* decomposition of surface-bound Si2H6 to surface-bound SiH3SiH2 and H on Ir(111) with 13.6 coadsorbed F atoms per nm², surface cell area 1.03 nm²: rev-vdW-DF2 (remark: not checked against measurements; an adsorbed state may be short-lived; it may split as it lands) ΔE of reaction with adsorbates at infinite separation -0.14 eV